First-principles data

crystal & case & theory & remark & result \\
\hline
bare 4H-SiC(11-20) & F atom (bonded to Si of the surface) of reacted HF (split into F (on Si) and H (on C)), coverage 0.93 per nm² & r2SCAN ΔSCF on r2SCAN+rVV10 geometries & not checked against measurements; other products may be lower & F 1s XPS chemical shift referenced to the F atom bonded to H in the free HF molecule -3.70 eV; initial-state contribution to the F 1s core-level shift relative to F bonded to H in gas-phase HF -0.24 eV; final-state effect on the F 1s core-electron binding energy shift from F bonded to H in gaseous HF -3.46 eV \\
reaction H2* → 2 H* on Si-terminated IrSi(011) (axes b < a < c) precovered with 12.7 H per nm² & 1.57 nm² surface supercell & harmonic transition-state theory on optB88-vdW//rev-vdW-DF2 & the same calculation in rev-vdW-DF2 missed its lab check on clean surfaces' barriers; DFT didn't follow the whole path & log10 k$_{f}$(200 °C) in s⁻¹ 9.0; log10 k$_{f}$(300 °C) in s⁻¹ 9.4; log10 k$_{f}$(400 °C) in s⁻¹ 9.6; log10(k$_{rev}$/s⁻¹) at 300 °C, per site at unit coverages 10.5; decadic logarithm of the reactive sticking coefficient at 300 °C in the absence of blocking by the layer -1.9 \\
amorphous Ga-Zn-O with Ga:Zn = 1:1 & O atom (bonded to 2 Ga and 1 Zn; 2.98 Å from the defect) at an O vacancy (charge +2; the missing O was bonded to 1 Ga and 2 Zn; nearest metals Ga at 2.3 Å, Zn at 2.4 Å, Zn at 2.9 Å, Ga at 2.9 Å and Ga at 3.1 Å) & r2SCAN & such values missed their lab check; a learned potential made the glass & NQCC C_Q for ¹⁷O 4.89 MHz; quadrupole asymmetry parameter η 0.55 \\
cubic diamond (C) & beryllium–vacancy pair (Be$_{\mathrm{C}}$–V$_{\mathrm{C}}$), overall spin moment 1 μB when the defect charge is -1, 2 μB when it is -2 & HSE06 & - & (2−/−) defect level above the top of the valence band 2.67 eV; (2−/−) defect level below the bottom of the conduction band 2.62 eV \\